Computed values

We ran rev-vdW-DF2 on the reaction RuCp2* → Ru(cyclo[CCHCHCHCH])(Cp)* + H* on Ru(10-15) precovered with 8.9 O per nm² (1.69 nm² cell) (remark: this method missed its lab check on clean surfaces' barriers; the layer rearranges into a higher form than its reference, and a lower one may exist; an adsorbate's ring lies on the surface, and has nearly left its metal; the layer has a lower arrangement that the search missed; the search may have missed a lower arrangement of the layer) and found that its activation energy from the adsorbed reactant is 0.84 eV.
When an O atom (bonded to 4 Zn; 3.14 Å from the defect) at an O vacancy (charge 0; the missing O was bonded to 1 Ga and 3 Zn; nearest metals Ga at 1.5 Å, Zn at 1.6 Å, Zn at 2.7 Å, Zn at 2.8 Å and Zn at 3.1 Å) in gallium zinc oxide (amorphous, 1 Ga per 5 Zn) is calculated with r²SCAN (remark: such values missed their lab check; a learned potential made the glass), the nuclear quadrupole coupling constant C_Q of ¹⁷O is -1.54 MHz and the EFG asymmetry parameter η is 0.75.
When an O atom (neighbours Ga at 1.85 Å (which has 4 O), In at 2.08 Å (5 O), In at 2.19 Å (6 O); 2.56 Å from the defect) at interstitial H (charge -1; as H on metal; nearest metals Ga at 1.5 Å, Ga at 2.8 Å, Ga at 3.0 Å, Ga at 3.3 Å and In at 3.4 Å) in indium gallium oxide (amorphous, 1 In per 2 Ga) is calculated with HSE06 ΔSCF on r²SCAN geometries (remark: not checked against measurements; a learned potential made the glass; usually not the lowest form at this charge; without the cell's charged background, about 0.2 eV higher per unit of positive charge), the oxygen 1s core-level binding energy minus its mean value in the film without defects is -0.55 eV.
We ran HSE on a Li substitutional on Zn neighboring a Mg substitutional on Zn (LiZn–MgZn) in ZnO (charge 0, spin 1/2, about Cs symmetry, nucleus: Zn with 4 O at 1.94 to 2.01 Å, 2.01 Å from the atom with the most spin, mean of 2 alike) (remark: the isotropic part lacks core polarization) and found that its ⁶⁷Zn A-tensor principal value closest to zero is -17.7 MHz, its zinc-67 hyperfine interaction along the principal axis of intermediate coupling strength is -19.8 MHz and its ⁶⁷Zn A-tensor principal value (largest by magnitude) is -25.0 MHz.
We ran HSEsol on an Ag substitutional on Zn neighboring a Zn vacancy (AgZn–VZn) in sphalerite (ZnS) (in its lowest form at each charge) (remark: not checked against measurements) and found that its lowest principal value of the force dipole tensor at defect charge q = -2, Fermi level at the top of the valence band (positive when it dilates the crystal) is -4.5 eV, its middle eigenvalue of the elastic dipole tensor, charge state -2, E_F at the valence band maximum (positive for lattice expansion) is -0.3 eV and its largest eigenvalue of the defect force-dipole tensor at charge -2, with the Fermi level at the valence band edge (positive when the defect expands the lattice) is 0.3 eV.
We ran DD-PBE0 on HSE06 geometries on Mn on Si's site in zinc-blende SiGe [F-43m] (an ordered alloy, charge -1, spin 2, about Cs symmetry, nucleus: Si with 4 Ge at 2.37 to 2.41 Å, 3.95 Å from the atom with the most spin, mean of 2 alike) (remark: may be spin-contaminated) and found that its Voronoi spin population of the atom is 0.014 electrons.
When interstitial Cl diffusion in orthorhombic TiSi₂ [Cmcm] (on the way Cl takes a site of Si and pushes that atom out, in the fastest direction, along [001]) is calculated with RPBE + harmonic transition-state theory on rescaled r²SCAN geometries and vibrations (remark: not checked against measurements; one hop wasn't confirmed by a DFT saddle, so a barrier may be higher; most of the impurity would be trapped at vacancies, so a measured diffusivity would be lower; reaching this path from the most stable site may cost more), the log10 diffusivity (m²/s, T = 100 °C) is -16.8, the log10 diffusivity (m²/s, T = 400 °C) is -11.9, the log10 diffusivity (m²/s, T = 800 °C) is -9.6, the Arrhenius activation energy E_a of diffusion at 400 °C is 0.82 eV and the log10 of the diffusion pre-exponential factor D_0 (m²/s) at 400 °C is -5.8.
When the reaction MoCp2* → Mo(Cp)* + (Cp)* on Si-terminated hexagonal MoSi2(10-11) is calculated with rev-vdW-DF2 (remark: this method missed its lab check; the surface itself rearranges), the activation energy from the adsorbed reactant is 1.17 eV.